HISS gives ZnTeMoO6 [No. 18] a calculated widest gap near the Fermi level of 4.672 eV and a calculated gap between filled and empty levels of 4.672 eV.
hybrid DFT (HSE06) gives a (11-20) slab of Pt2Ni3Sn4 [No. 156] (8.3 Å film) (remark: doubtful: it includes the strain energy of another functional's geometry) a surface energy of 1.23 J/m².
DFT (r2SCAN) predicts that Si on the Al site in TaFe2Al [No. 123] (1 in 8) has a lattice constant a of 4.101 Å, a lattice constant c of 2.998 Å, a mean distance from the doped site to its 8 nearest neighbours of 2.503 Å and a change in volume per atom of -0.579 %.
DFT (PBEsol) predicts that a neutral vacancy on the Mg sublattice in MgCuSi [No. 157] (27-atom cell) has a density of states within about 0.4 eV of the Fermi level of 0.401 states/eV per atom.
DFT (r2SCAN) predicts that K on the Sr site in Sr2CaPt7Si2 [No. 12] (1 in 6) has a lattice constant a of 9.722 Å, a lattice constant b of 5.612 Å, a lattice constant c of 8.854 Å, a mean distance from the doped site to its 16 nearest neighbours of 3.362 Å and a change in volume per atom of 0.118 %.
DFT (PBEsol) gives a neutral vacancy on the Fe sublattice (site 4 of 6) in Fe13Ga9 [No. 12] (44-atom cell) a density of states within about 0.4 eV of the Fermi level of 0.814 states/eV per atom, a spin polarisation near the Fermi level of -41.33 %, a net spin moment of the cell of 48.73 μB and a largest spin moment on one atom of 2.284 μB.
DFT (r2SCAN) gives Ga on the Zn site (12-fold site) in Zr3Zn3N [No. 227] (1 in 12) a substitution energy of -0.48 eV.
DFT (r2SCAN) gives Cr on the Ag site in 3R-silver indium oxide (14.3% Cr) a net spin moment of the cell of 4.926 μB.
r2SCAN+SOC predicts that a (110) slab of Y5PtZn4 [No. 123] (7.5 Å film) (remark: doubtful: it includes the strain energy of another functional's geometry) has a surface energy of 1.18 J/m².
DFT (PBEsol) predicts that a (10-10) slab of Hf2Co3Ge [No. 194] (4.3 Å film) has a surface energy of 2.65 J/m².
hybrid DFT (HSE06) predicts that a neutral P-on-N antisite in Ga4NP3 [No. 156] (32-atom cell) (remark: doubtful: the k-mesh, or the interpolation on it, may be too coarse) has a calculated widest gap near the Fermi level of 0.263 eV and a calculated gap between filled and empty levels of 0.263 eV.
r2SCAN+SOC predicts that W on the Nb site in NbMo5 [No. 12] (1 in 6) (remark: doubtful: it includes the strain energy of another functional's geometry) has a substitution energy of 0.26 eV.
HISS+SOC predicts that Hf4NbMoC4N2 [No. 5] (remark: doubtful: it includes the strain energy of another functional's geometry) has an energy of mixing from Hf4NbMoN6 and Hf4NbMoC6 in the Amm2 structure of -10.43 meV/atom.
DFT (r2SCAN) gives a (11-20) slab of Rh3Cu [No. 187] (8.0 Å film) a mean distance to the nearest neighbour of 2.529 Å, a distance between the film's outermost nuclei of 6.479 Å and a shortest distance between two atoms of 2.489 Å.
LAK predicts that Ta on the Ti site in SnB2TiO6 [No. 148] (1 in 4) (remark: doubtful: it includes the strain energy of another functional's geometry) has a substitution energy of 1.14 eV.
DFT (r2SCAN) predicts that a (110) slab of thallium hexafluorogermanate [No. 225] (9.0 Å film) has a mean distance to the nearest neighbour of 2.054 Å, a distance between the film's outermost nuclei of 8.375 Å and a shortest distance between two atoms of 1.794 Å.
r2SCAN+D3(BJ)-ATM gives a (10-11) slab of Pt4Ag [No. 166] (7.2 Å film) a calculated band gap of 0.00 eV.
PET-MAD-S 1.6 (machine-learned potential) predicts that BaAuIn2Si [No. 107] has a bulk modulus of 58 GPa.
PET-OMAD-S (machine-learned potential) predicts that ordered Hf2Zr1.5Ti1.5Cu [No. 166] has an elastic constant C11 of 64.83 GPa, an elastic constant C12 of 114.6 GPa, an elastic constant C13 of 90.32 GPa, an elastic constant C33 of 151.9 GPa, an elastic constant C44 of -34.84 GPa and a highest zone-centre vibration of the computed cell of 277.9 cm⁻¹.
r2SCAN+rVV10 predicts that Bi substituting for Cu in CuBS2 [I-42d] (1 in 8) (remark: doubtful: the moment doesn't fit the electron count, so bands are partly filled on this k-mesh) has a net spin moment of the cell of 0.593 μB and a largest spin moment on one atom of 0.101 μB.
GAM gives a (001) slab of MnPd10 [No. 12] (5.9 Å film) a density of states within about 0.2 eV of the Fermi level of 1.403 states/eV per atom, a spin polarisation near the Fermi level of -9.07 % and a largest spin moment on one atom of 4.079 μB.
hybrid DFT (HSE06) gives a (110) slab of Heusler MnRu2Sn (6.5 Å film) (remark: not the ground state; doubtful) a spin polarisation near the Fermi level of 32.53 %.
DFT-LDA predicts that a (010) slab of alpha-lead dioxide [No. 60] (8.9 Å film) (remark: doubtful: it includes the strain energy of another functional's geometry) has a surface energy of 1.33 J/m².
PBEsol+DMFT gives a (110) slab of Ir4Co5 (about 11 Å thick ({100} on the underlying cubic axes), with Ru for the outermost Co) a largest lasting moment of a d shell in the paramagnet of 0.520 μB, a largest instantaneous moment of a d shell of 1.613 μB and a mass enhancement of the quasiparticles of 1.423.